defect complex of an oxygen vacancy and an added fluorine atom near the a-HfO₂/a-In₃GaZn₂O₈ heterointerface, d_int = 1.2 Å (in a-In₃GaZn₂O₈, from interface #1)
functional: HSE06
remark: one site in one model; the defect moves or rebonds away from this site; a lower structure may be missing; not checked against measurements
Eb(F) referenced to F interstitial 5.4 Å inside a-In₃GaZn₂O₈, bound > 0, EF = EV of a-In₃GaZn₂O₈: -0.80 eV
fluorine binding energy with respect to interstitial F 5.4 Å into amorphous In₃GaZn₂O₈ (positive = bound), Fermi level in the middle of the amorphous In₃GaZn₂O₈ band gap: 1.46 eV
binding energy relative to interstitial F 5.4 Å into amorphous In₃GaZn₂O₈, bound positive, Fermi level at the amorphous In₃GaZn₂O₈ conduction band edge: 1.99 eV